{"compound": "Ru3IrS8", "space_group": "R-3", "method": "DFT (PBEsol)", "heat of formation [eV/atom]": -0.66}